First-principles data

We ran SevenNet-0 (machine-learned potential) on Mg3Cs3Br7Cl2 (space group #12) and found that its formation energy is -1.83 eV per atom.

When TiScLa2O6 (space group #87) is calculated with MACE-MPA-0 (machine-learned potential), the formation energy is -3.50 eV per atom.